Task: estimate the r2SCAN meta-GGA result for Sr2Pt5Si4 in Fmmm.
Answer: electric field gradient Vzz at Sr 3.05 ×10²¹ V/m², strontium electric field gradient (EFG) asymmetry parameter 0.81, magnitude of the Sr quadrupole coupling constant 22.5 MHz, position of the highest-frequency peak in the strontium NQR spectrum 3.54 MHz, electric field gradient Vzz at Si -3.34 ×10²¹ V/m² and silicon electric field gradient (EFG) asymmetry parameter 0.60

Task: estimate the r2SCAN+U result for Cs2Cu3CoF10 in P-1.
Answer: effective mass of electrons at an angle of 10° to the crystallographic c axis 4.5 m0, me* (9° from a*) 5.0 m0 and effective electron mass along a direction 18° from [010] 18 m0

Task: estimate the r2SCAN+U result for CaLaFeCrO6 in Pc.
Answer: largest spin magnetic moment in an atom-centered sphere 3.93 μB and E(best non-AM order) − E(best AM order) -15 meV per magnetic atom

Task: estimate the r2SCAN meta-GGA result for Ca2IrPd3Si4 in P-4m2.
Answer: first-neighbor distance r(Ir–Si) 2.43 angstrom, first-neighbor distance r(Pd–Si) 2.43 angstrom and first-neighbor distance r(Ca–Pd) 3.11 angstrom

Task: estimate the r2SCAN meta-GGA result for Ca2PuO5 in C2/c.
Answer: abs(m_spin) on Pu (SOC) 1.76 μB

Q: What does r2SCAN+U+rVV10 give for Rb2NiI5 in I4mm?
A: The mean Bader effective charge QB of Rb is 0.84 e, the mean Bader effective charge QB of Ni is 0.67 e and the mean Bader effective charge QB of I is -0.47 e.

Task: estimate the r2SCAN+rVV10 result for Ca2GaBr in P2_1/m.
Answer: average Bader volume of Ca 15.9 Å³, average Bader volume of Ga 37.8 Å³ and average Bader volume of Br 38.0 Å³

Q: What does r2SCAN meta-GGA give for Pt12AgZn3 in P4/mmm?
A: The mean Bader effective charge QB of Pt is -0.23 e, the mean Bader effective charge QB of Ag is 0.35 e and the mean Bader effective charge QB of Zn is 0.82 e.

Task: estimate the r2SCAN meta-GGA result for La6RuSn2 in P-62m.
Answer: mass density 6.89 g/cm³

Q: What does r2SCAN meta-GGA give for Ca6Ni2Cu in Immm?
A: The average Bader volume of Ca is 18.9 Å³, the average Bader volume of Ni is 35.6 Å³ and the average Bader volume of Cu is 49.9 Å³.

Task: estimate the r2SCAN meta-GGA result for SrAg2Au in Cmcm.
Answer: dip position in the reflection spectrum 530 nm and reflectance R(λ_dip) 60 %

Task: estimate the r2SCAN meta-GGA result for Sc6PdGe2 in P-62m.
Answer: N_3d(EF) of Sc in states/(eV·Sc atom) 0.64, N_4d(EF) of Pd in states/(eV·Pd atom) 0.15, N_4s(EF) of Ge in states/(eV·Ge atom) 0.010 and N_4p(EF) of Ge in states/(eV·Ge atom) 0.16

Q: What does r2SCAN meta-GGA give for YCuGe in P6_3/mmc?
A: The electric field gradient Vzz at Ge is 0.51 ×10²¹ V/m², the germanium electric field gradient (EFG) asymmetry parameter is 0.00, the magnitude of the Ge quadrupole coupling constant is 2.42 MHz and the position of the highest-frequency peak in the germanium NQR spectrum is 0.403 MHz.

Q: What does r2SCAN meta-GGA give for Fe3Co2 in I4/mmm?
A: The heat of formation is -0.19 eV atom⁻¹.

Q: What does r2SCAN meta-GGA give for Heusler Co2VGa?
A: The bulk modulus is 212 GPa.

Q: What does r2SCAN meta-GGA give for Pd12PtAu3 in P4/mmm?
A: The mean Bader effective charge QB of Pd is 0.06 e, the mean Bader effective charge QB of Pt is -0.20 e and the mean Bader effective charge QB of Au is -0.16 e.

Q: What does r2SCAN meta-GGA give for bismuth(III) fluoride in Pnma?
A: The first-neighbor distance r(Bi–F) is 2.24 angstrom.

Q: What does r2SCAN meta-GGA give for TlCu2MnS4 in I-42m?
A: The n(Tl 6s) per atom summed over filled states is 1.2, the occupied Tl 6s band center relative to the Fermi level is -7.02 eV, the n(Tl 6p) per atom summed over filled states is 1.5, the n(Cu 3d) per atom summed over filled states is 9.6, the occupied Cu 3d band center relative to the Fermi level is -2.16 eV and the n(Mn 3d) per atom summed over filled states is 5.3.

Q: What does r2SCAN+rVV10 give for K3Ba2PaSe6 in C2/m?
A: The electric field gradient Vzz at Ba is 5.85 ×10²¹ V/m², the barium electric field gradient (EFG) asymmetry parameter is 0.01, the magnitude of the Ba quadrupole coupling constant is 33.4 MHz, the position of the highest-frequency peak in the barium NQR spectrum is 16.7 MHz, the electric field gradient Vzz at Pa is -2.65 ×10²¹ V/m² and the protactinium electric field gradient (EFG) asymmetry parameter is 0.11.

Task: estimate the r2SCAN meta-GGA result for Ni3Pt12Zn in P4/mmm.
Answer: mean Bader effective charge QB of Ni 0.55 e, mean Bader effective charge QB of Pt -0.21 e and mean Bader effective charge QB of Zn 0.81 e

Task: estimate the r2SCAN meta-GGA result for Ag4Te in I4/m.
Answer: DOS(EF) (with SOC) 0.14 per eV per atom

Task: estimate the r2SCAN meta-GGA result for AgAl2O(BO3)2 in C2.
Answer: net magnetization 0.08 μ_B/atom

Task: estimate the r2SCAN meta-GGA result for Rh6Zn5Al in Cmmm.
Answer: n(Rh 4d) per atom summed over filled states 8.7, occupied Rh 4d band center relative to the Fermi level -2.06 eV, n(Zn 3d) per atom summed over filled states 10, occupied Zn 3d band center relative to the Fermi level -6.75 eV, n(Al 3p) per atom summed over filled states 2.3 and occupied Al 3p band center relative to the Fermi level -3.75 eV

Task: estimate the r2SCAN meta-GGA result for Ta11O2 in P1.
Answer: plasma energy 2.26 eV, Fermi-surface rms average of vF 2.29 ×10⁵ m/s, figure of merit ρ0λ 24.2 ×10⁻¹⁶ Ω m², min. plasma freq. 1.61 eV, largest intraband plasma frequency 2.63 eV and electrical resistivity times electron mean free path (ρ·λ) for transport along the best axis 19.2 ×10⁻¹⁶ Ω m²